crystal; space group; system; functional; remark; result
CCHCH2CHCCHCHCO adsorbed on Pt(111); -; -; rev-vdW-DF2; this method missed its lab check; formation energy (against CH4(g), H2O(g) and H2(g)) 7.71 eV
amorphous SiO2 with 4.1 F per nm²; -; C atom (bonded to 2 H, N and C) of intact adsorbed BuNH2, coverage 0.69 per nm²; r²SCAN+rVV10; "one small patch, and a learned potential made the glass; the surface is metastable, as it has a lower form"; "bond length C-H 1.09 Å; bond length C-N 1.50 Å; bond length C-C 1.52 Å; height above the adsorbate-free surface's top heavy atom -0.7 Å"
(10-10) slab in vacuum with 6 cation layers cleaved from bulk wurtzite ZnO (space group P6_3mc); -; 1 Be_Zn in a bare 2×1 cell of 34 Å², dopants in the first subsurface cation layer; r²SCAN on r²SCAN+rVV10 geometries; the same calculation in r2SCAN+rVV10 missed its lab check; segregation energy from the film's middle (negative if favorable) -0.046 eV per Be
amorphous In-Ga mixed oxide with a molar In-to-Ga ratio of 1:2; -; "O atom (bonded to 2 In and 1 Ga; 3.97 Å from the defect) at interstitial H (charge -1; as H on metal; nearest metals In at 1.8 Å, In at 1.9 Å, Ga at 2.6 Å, Ga at 3.0 Å and Ga at 3.1 Å)"; LAK on r²SCAN geometries; "such values missed their lab check; a learned potential made the glass; usually not the lowest form at this charge; includes a lasting rearrangement of the glass"; quadrupole coupling C_Q of ¹⁷O 3.10 MHz
cubic cobalt disilicide (CoSi2); Fm-3m; vacancy-mediated Cr diffusion, substitutional on the Co site, paired with V_Co; RPBE on r²SCAN geometries; -; magnetic moment of Cr (in the lowest state) 0.84 μB
Ir in place of one Ru atom 4.2 Å below the Ru(0001) surface; -; -; BEEF-vdW on rescaled rev-vdW-DF2 geometries; the same calculation in rev-vdW-DF2 missed its lab check on pure metals; substitution energy (Ir taken from solid Ir, Ru returned to solid Ru) -0.22 eV
hexagonal niobium disilicide (NbSi2); P6222; vacancy-mediated Ga diffusion, substitutional on the Si site, paired with V_Si; DFT (r2SCAN); this method missed its lab check; activation energy of diffusion at a fixed vacancy concentration 0.70 eV
gaseous PH2(NiPr2)⁺; -; doublet, cation of: (diisopropylamino)phosphine; ωB97X-D3(BJ); the ion is at best metastable; "P-H distance (center to ligand) 1.411 Å; P-N distance 1.673 Å; H-P-H angle 103 degrees; smallest H-P-N angle 101 degrees; largest H-P-N angle 103 degrees"
rutile germania; -; migration of the S_O–V_O pair, path: the lowest for long-range travel, charge 0; DFT-PBEsol; not checked against measurements; migration barrier 2.71 eV
isolated V adatom on Zn(0001); -; -; transition-state theory on r²SCAN+rVV10; "this method missed its lab check on barriers; only a scale, as the barrier is under 3 kT"; rate per path of hopping in the easiest direction (400 °C) 4e+11 s⁻¹
the reaction H2O2* → 2 OH* on Ir(111) precovered with 2.9 PF3 per nm²; -; 1.03 nm² cell; harmonic transition-state theory on optB88-vdW//rev-vdW-DF2; the same calculation in rev-vdW-DF2 missed its lab check on clean surfaces' barriers; "log10 of the forward rate constant in s⁻¹ (200 °C) 12.8; log10 of the forward rate constant in s⁻¹ (300 °C) 12.8; log10 of the forward rate constant in s⁻¹ (400 °C) 12.9; log10 of the backward rate constant in s⁻¹ (300 °C, per site at unit coverages) -6.2"
non-crystalline In–Ga–Zn oxide with [In]:[Ga]:[Zn] = 1:3:6; -; "Ga atom (bonded to 4 O; 3.59 Å from the defect) at an O vacancy with one H 3.7 Å away (charge -1; as H on metal; the missing O was bonded to 1 Ga and 3 Zn; the metals nearest to the vacant site are Ga at 1.3 Å, Ga at 1.7 Å, Zn at 2.3 Å, Zn at 3.3 Å and Zn at 3.4 Å)"; HSE06 on r²SCAN geometries; "such values missed their lab check; a learned potential made the glass; metals trap two of the electrons, and in HSE06 such forms are almost never as stable as charge +1"; quadrupole coupling C_Q of ⁷¹Ga 9.1 MHz
hydroxylated MgO(111), with 13.1 bridging OH per nm²; -; "band of the bend of OH bonded to three Mg (the highest in wavenumber of 4 such; one mode per cell) at the reacting site after the step O-H* + Hf(NMe2)4 → O-Hf(NMe2)3* + HNMe2, supercell cross-section 0.9 nm²"; r²SCAN+rVV10; "such values missed their lab check in r2SCAN+rVV10; the product may have lower forms"; "harmonic wavenumber 888 cm-1; harmonic wavenumber with D in place of H 652 cm-1"
c-indium(III) oxide; -; Zn–vacancy complex (ZnIn–VIn), 6-fold O-coordinated In site (mean distance 2.18 Å) and 6-fold O-coordinated In site (mean distance 2.19 Å), total magnetic moment 0 μB for q = -2 and 1 μB for q = -3, metastable configuration for q = -2; hybrid DFT (HSE06); "one charge is never the lowest (negative U); a lower electronic state was found; the pair isn't bound at some charges; one vibration describes it poorly; such barriers missed their lab check, and real ones can be far lower"; classical capture barrier from the configuration-coordinate curves (electron capture at charge -2) 1.26 eV
hexagonal tantalum mononitride (TaN); P-6m2; vacancy-mediated Ir diffusion, Ta sublattice, paired with V_Ta, rich limits at the elemental references or the onset of spontaneous vacancy formation, other compounds not considered; DFT (r2SCAN); "this method missed its lab check; may not be converged with the cell's size; diffusion in real samples may be far faster"; "activation energy of diffusion with equilibrium vacancies (Ta-rich) 5.71 eV; activation energy of diffusion with equilibrium vacancies (N-rich) 3.05 eV"
interstitial hydrogen near the Al2O3/Si(001) heterointerface; -; 0.8 Å on the a-Al2O3 side of interface 2, the lower (001) face of Si, +1 state bonded to 1 O, -1 state bonded to 1 Si; TASK; "one site in one model; shallow levels aren't counted; its depth differs with its charge"; stable charge across the gap of Si -1 e